[DFT-r2SCAN] wurtz-stannite Li₂CdSiS₄: high-frequency dielectric constant ε_∞ = 4.35, phonon contribution to the static permittivity = 2.96, refr. index = 2.08, birefringence = 0.133, sub-bandgap reflectance = 0.124, electronic polarizability volume = 20.8 Å³ per formula unit
[r2SCAN+rVV10 and r2SCAN] monoclinic indium(III) telluride (In₂Te₃) in Cc (remark: signs depend on the cell's orientation): piezoelectric strain constant d31 = 4.9 pC/N, piezoelectric strain constant d32 = 1.2 pC/N, piezoelectric strain constant d33 = -1.3 pC/N, piezoelectric strain constant d35 = -7.2 pC/N